Simulation summary

## diamond cubic Si (Fd3̄m), point defect Mo_Si, charge -1, spin 1/2, about D2d symmetry, nucleus: Mo with 4 Si at 2.41 Å, part of the defect and with the most spin
PBEsol on HSE06 geometries results
spin density integrated over the atom's Voronoi cell: 0.838 electrons